Simulation summary

## Si, nearest-neighbor Ga_Si–Sn_Si pair, charge 0, spin 1/2, about C3v symmetry, nucleus: Si with 3 Si at 2.34 to 2.36 Å and 1 Ga at 2.36 Å, 3.94 Å from the atom with the most spin, mean of 3 alike
DD-PBE0 on HSE06 geometries results
remark: probably depends on the cell's size
site spin magnetisation (Voronoi-cell integration): 0.022 electrons

## monoclinic HfO2 (P21/c), interstitial Fe, charge -1, spin 1/2, about C1 symmetry, nucleus: Hf with 7 O at 2.10 to 2.26 Å and 1 Fe at 2.70 Å, 2.7 Å from the atom with the most spin
r2SCAN on HSE06 geometries results
site spin magnetisation (Voronoi-cell integration): -0.066 electrons

## low quartz (O2Si), nearest-neighbor C_Si–F_O pair, charge 0, spin 1/2, about C1 symmetry, nucleus: Si with 4 O at 1.61 to 1.64 Å, 2.66 Å from the atom with the most spin
r2SCAN on HSE06 geometries results
site spin magnetisation (Voronoi-cell integration): 0.004 electrons

## 4H-CSi, nearest-neighbor Ti_Si–V_Si pair, 4H polytype, charge -3, spin 1/2, on the hexagonal site of Si and the quasi-cubic site of Si, about C1 symmetry, nucleus: Si with 4 C at 1.83 to 1.91 Å, 1.83 Å from the atom with the most spin, the lower in isotropic coupling's size of 2 such
HSE06 results
site spin magnetisation (Voronoi-cell integration): 0.010 electrons
s-orbital spin population in the atom's PAW sphere: -0.003 electrons
l = 1 component of the spin population in the atom's PAW sphere: -0.008 electrons
d-orbital spin population in the atom's PAW sphere: 0.011 electrons

## β-Si3N4 (P63/m), interstitial Au, charge -2, spin 1/2, about Cs symmetry, nucleus: Si with 4 N at 1.78 to 1.89 Å and 1 Si at 2.47 Å, with the most spin, mean of 2 alike
PBEsol on HSE06 geometries results
remark: this charge is never the stable one
site spin magnetisation (Voronoi-cell integration): 0.212 electrons